Calculated properties

formula  symmetry  functional  result
SnScTe₃  P2₁/m  r2SCAN+rVV10  DOS(EF) 0.55 per eV per atom
In₅Pd₂Ti₄  P2/m  r2SCAN  Ti 3d electron count per atom (filled states) 2.9; normalized first moment of the occupied Ti 3d projected density of states about EF -1.70 eV; Pd 4d electron count per atom (filled states) 9.2; normalized first moment of the occupied Pd 4d projected density of states about EF -3.98 eV; In 5s electron count per atom (filled states) 1.1; normalized first moment of the occupied In 5s projected density of states about EF -6.03 eV
Ru₃MnNb₂  P6₃/mmc  r2SCAN  plasma frequency 2.46 eV; root-mean-square Fermi velocity 1.87 ×10⁵ m/s; electrical resistivity times electron MFP 16.7 ×10⁻¹⁶ Ω m²; lowest plasma frequency ωp 2.21 eV; maximum plasma energy ħω_p 2.89 eV; ρλ product along the best axis 12.4 ×10⁻¹⁶ Ω m²
Co₅Ti₄Y  P4/mmm  r2SCAN  formation enthalpy -0.32 eV atom⁻¹
Cu₃PO₄  P3̄m1  r2SCAN with spin–orbit coupling  hole-band spin splitting 0.00 meV; linear spin-splitting coefficient for holes 0.00 eV Å; energy separation of the spin-split conduction bands 0.00 meV; spin-splitting parameter α of the conduction band 0.00 eV Å
RhMnSrP₂  I4̄m2  r2SCAN  B0 75 GPa
Cu₃Y₄Sb₈  I4̄2m  r2SCAN  DOS(EF) 0.28 per eV per atom
WVP₂  P3̄m1  r2SCAN  resistivity × MFP, worst axis 16.8 ×10⁻¹⁶ Ω m²
SrPd2Ge  R-3m  r2SCAN  L* 76; a* value 4; CIELAB b* (+ yellow, − blue) 6; C* (CIELAB color) 7
FePtSb6  C2/m  r2SCAN+rVV10  E(VB) − E(VB−1) 0.44 eV
Ni8SiB2  C2/m  r2SCAN  imaginary part of the interband dielectric function at 3 eV 9.4; imaginary part of the interband dielectric function at 5 eV 8.7
Er5Bi3  Pnma  r2SCAN+rVV10  mean Bader basin volume V_Bader of Er 20.5 Å3; mean Bader basin volume V_Bader of Bi 40.4 Å3